With LAK, we obtain for Be₁₂W (I4/mmm) (cell and coordinates from the r²SCAN meta-GGA) an average Fermi velocity of 8.45 ×10⁵ m/s.
With DFT-HSE06, we obtain for L21 InTiCu₂ (cell and coordinates from the r²SCAN meta-GGA) an average Fermi velocity of 6.25 ×10⁵ m/s.
Calculations on MgIr3Si7 (R-3c) (r2SCAN structure) with DFT-HSE06 yield an average Fermi velocity of 4.75 ×10⁵ m/s.
Calculations on Pd₇P₃ (R-3) (cell and coordinates from the r²SCAN meta-GGA) with LAK yield an average Fermi velocity of 3.93 ×10⁵ m/s.
With DFT-PBEsol, we obtain for Nb4CoP (P4/mcc) (r2SCAN structure) an average Fermi velocity of 2.27 ×10⁵ m/s.
Calculations on NiTaTe₂ (Pmna) (r2SCAN-optimized geometry, lattice parameters a > b > c) with DFT-HSE06 (remark: without dispersion, so weakly bound layers or chains may lie too far apart) yield an average Fermi velocity of 4.20 ×10⁵ m/s.
With DFT-PBEsol, we obtain for fcc scandium dihydride (cell and coordinates from the r²SCAN meta-GGA) an average Fermi velocity of 5.70 ×10⁵ m/s.
With r2SCAN with spin–orbit coupling, we obtain for Pd5CdP (P4/mmm) (r2SCAN structure) an average Fermi velocity of 6.64 ×10⁵ m/s.
Calculations on Zr2Ni2Sn (P4/mbm) (r2SCAN structure) with DFT-PBEsol yield an average Fermi velocity of 4.18 ×10⁵ m/s.
With DFT-PBEsol, we obtain for Pt₃Hf₂ (I4/mmm) (cell and coordinates from the r²SCAN meta-GGA) (remark: the lattice has imaginary phonons at 295 K in one or more functionals) an average Fermi velocity of 6.10 ×10⁵ m/s.
Calculations on β-ZrSi (Cmcm) (r2SCAN structure, axes c < a < b) with DFT-r2SCAN yield an average Fermi velocity of 6.39 ×10⁵ m/s.
With DFT-r2SCAN, we obtain for Cu3Sn (P63/mmc) (r2SCAN structure) an average Fermi velocity of 10.9 ×10⁵ m/s.
Calculations on Ta₅Ge₃ (I4/mcm) (cell and coordinates from the r²SCAN meta-GGA) with LAK yield an average Fermi velocity of 3.69 ×10⁵ m/s.
With r2SCAN with spin–orbit coupling, we obtain for AuCa (Cmcm) (r²SCAN geometry, a < c < b setting) an average Fermi velocity of 6.30 ×10⁵ m/s.
Calculations on In₉Ni₄La₁₁ (Cmmm) (at the r2SCAN equilibrium geometry, lattice constants ordered c < a < b) with DFT-HSE06 yield an average Fermi velocity of 3.85 ×10⁵ m/s.
With LAK, we obtain for Pb₃Lu₅ (P6₃/mcm) (cell and coordinates from the r²SCAN meta-GGA) an average Fermi velocity of 3.06 ×10⁵ m/s.